Crystal & Space group & Method & Lowest IR-active phonon frequency [cm-1] \\
\hline
magnesium manganese telluride (MgMnTe$_2$) & No. 115 & derived from displacements and Berry phases for the dielectric response (r2SCAN) & 182 \\
Ca2InRuO6 & C2/m & derived from displacements and Berry phases for the dielectric response (r2SCAN) & 88 \\
Ca3Fe2Zr2SiO12 & I41/acd & derived from displacements and Berry phases for the dielectric response (r2SCAN+U) & 77 \\
trirutile cobalt tantalate & - & derived from displacements and Berry phases for the dielectric response (r2SCAN+U) & 191 \\
copper vanadium oxide (Cu$_5$V$_2$O$_{10}$) & No. 14 & derived from displacements and Berry phases for the dielectric response (r2SCAN+U) & 35 \\
SrMnSeO$_6$ & No. 149 & derived from displacements and Berry phases for the dielectric response (r2SCAN+U) & 129 \\
strontium manganese oxide (Sr$_5$Mn$_5$O$_{13}$) & No. 83 & derived from displacements and Berry phases for the dielectric response (r2SCAN+U) & 94 \\
orthorhombic Cr2Mo3O12 & Pbcn & derived from displacements and Berry phases for the dielectric response (r2SCAN+U) & 319 \\